| formula | symmetry | system | theory | result |
|---|---|---|---|---|
| Ta2WMo8 | C2/m | - | r²SCAN+SOC | density of states N(E) averaged over approximately E_F ± 0.4 eV 0.472 states/eV per atom |
| CdCu2O3 | P2/m | - | SCAN | density of states N(E) averaged over approximately E_F ± 0.4 eV 0.299 states/eV per atom |
| Ti6MoCu | I4/mmm | - | HSEsol | density of states N(E) averaged over approximately E_F ± 0.4 eV 0.906 states/eV per atom |
| MnCoB2 | Pmc21 | neutral B vacancy (V_B) (site 1 of 2), 32 atoms/cell | DFT (PBEsol) | density of states N(E) averaged over approximately E_F ± 0.4 eV 0.749 states/eV per atom; electron spin polarization in an energy window around E_F -30.00 %; total magnetic moment per cell 17.82 μB; highest spin moment of any atom 2.121 μB |